With HSE, we obtain for SbAs₃Se₆ in P2₁ a calculated band-gap energy of 1.18 eV.